Computed values

According to r2SCAN+D3(BJ)-ATM, the Au_B defect in AgBC₄N₄ in P4̄3m, no. 215 (on 1 of 4 sublattice sites) has a theoretical widest gap near the Fermi level of 3.159 eV and a theoretical gap between filled and empty levels of 3.159 eV.

At the PBEsol level, Al substituting for Ge (10-fold site) in HfTi3Ge2Si6 in C2 (1 in 6) shows a density of states within about 0.4 eV of the Fermi level of 0.375 states/eV per atom.

According to PBEsol, the V_S[0] defect (next to 4 Ni) in Ni₆AgS₈ in R3̄, no. 148 (30 atoms per supercell) has a density of states within about 0.4 eV of the Fermi level of 0.561 states/eV per atom.

At the WC level, the (112̄0) surface of HgZn₂S₃ in R3m, no. 160 (t_film = 3.9 Å) shows an electron affinity of 3.43 eV.

According to r2SCAN+SOC, the (100) surface of LaPdAuSn₂ in P4/nmm, no. 129 (t_film = 9.2 Å) has a theoretical band gap of 0.00 eV.

According to r²SCAN, Sr₆SeTe₅ in C2/m, no. 12 has a lattice constant a of 8.130 Å, a lattice constant b of 14.08 Å and a lattice constant c of 8.126 Å.

According to r²SCAN, the V_In[0] defect (site 3 of 4) in La₃PdIn₁₁ in P4/mmm, no. 123 (30-site supercell, all Δμ = 0 relative to the elemental phases) has a formation energy of 1.05 eV.

According to PBEsol+DMFT, Ba₂Mn₂As₂N in C2/m, no. 12 has a largest lasting moment of a d shell in the paramagnet of 1.713 μB, a largest instantaneous moment of a d shell of 2.582 μB and a mass enhancement of the quasiparticles of 3.055.